1. wurtzite CdS, Mn_Cd: DD-RSH-CAM d_NN(Mn–S) at q = 0 2.47 Å, magnitude of the Mn displacement from its lattice site for defect charge 0 0.01 Å
2. ordered ZnSe0.25S0.75 (space group P-43m, cubic), Mn_Zn, an ordered alloy: HSE06 d_NN(Mn–S) at q = 0 2.40 Å, magnitude of the Mn displacement from its lattice site for defect charge 0 0.04 Å